* Sr2LaAgTe4 (P2/m): r²SCAN+rVV10 heat of formation -1.53 eV/atom
* potassium dihydrogen phosphate (Cc): r2SCAN meta-GGA heat of formation -1.96 eV/atom [observed: KH2PO4 (I-42d): formation enthalpy = -1568 kJ/mol (298 K)]
* Fr2KCrF6 (Fm-3m): r²SCAN+U heat of formation -3.12 eV/atom
* Cm(CN2)F (Cmcm): r2SCAN meta-GGA heat of formation -1.74 eV/atom
* C14H10BrN3O3 (P1): r²SCAN+rVV10 heat of formation -0.05 eV/atom
* RbS2 (I-42d): r²SCAN+rVV10 heat of formation -0.81 eV/atom
* MnCe2LiS5 (Cmc21): r2SCAN meta-GGA heat of formation -1.88 eV/atom
* CaYAu5Ga2 (P4/mmm): r2SCAN meta-GGA heat of formation -0.58 eV/atom
* Ir2RhBa4O10 (Cmc21): r2SCAN meta-GGA heat of formation -1.99 eV/atom
* In5Se8 (F-43m): r²SCAN+rVV10 heat of formation -0.59 eV/atom
* La2Cu2O5 (P-1): r²SCAN+U heat of formation -2.45 eV/atom
* LaNi2RhGa4 (R-3m): r2SCAN meta-GGA heat of formation -0.57 eV/atom
* Pd2ZrLa (P4/mmm): r2SCAN meta-GGA heat of formation -0.68 eV/atom
* DyTbTl2S4 (P2/m): r²SCAN+rVV10 heat of formation -1.74 eV/atom
* CsTlGeO2Se (P-1): r²SCAN+rVV10 heat of formation -1.35 eV/atom
* Ru2CaSrSi4 (Pm): r2SCAN meta-GGA heat of formation -0.66 eV/atom
* C8H10FNO4 (C2): r²SCAN+rVV10 heat of formation -0.53 eV/atom
* ZrNiS2 (Pnma): r2SCAN meta-GGA heat of formation -1.37 eV/atom
* Mn5Si3 (I4/mcm): r2SCAN meta-GGA heat of formation -0.31 eV/atom [observed: Mn5Si3 (P63/mcm): formation enthalpy = -200.9 kJ/mol (298 K)]
* Mn2GaCr3S8 (R-3m): r2SCAN meta-GGA heat of formation -1.04 eV/atom
* ZnBa2SbP (P21/m): r²SCAN+rVV10 heat of formation -1.09 eV/atom
* AuTi2 (I4/mmm): r2SCAN meta-GGA heat of formation -0.37 eV/atom
* AuPdRh2Sc4 (R-3m): r2SCAN meta-GGA heat of formation -0.93 eV/atom
* iridium tetraiodide (C2/m): r²SCAN+rVV10 heat of formation -0.10 eV/atom